{"compound": "GaAlAsSb", "space_group": "P3m1", "system": "(11-20)-oriented surface, 6.3-Å-thick slab", "method": "DFT-PBEsol", "theoretical energy band gap [eV]": 0.48}
{"compound": "Si2GeO6", "space_group": "C222", "method": "DFT-PBEsol", "remark": "doubtful: it includes the strain energy of another functional's geometry", "enthalpy of mixing ΔH_mix from the P6222 end members SiO2 and GeO2 [meV atom⁻¹]": 7.264}